{"formula": "KMn2F6", "sg": "Fm-3m", "xc": "r²SCAN+U", "volume per atom [Å^3/atom]": 14.4}
{"formula": "Sn2MoO7", "sg": "P2_1/c", "xc": "r²SCAN+rVV10", "volume per atom [Å^3/atom]": 12.1}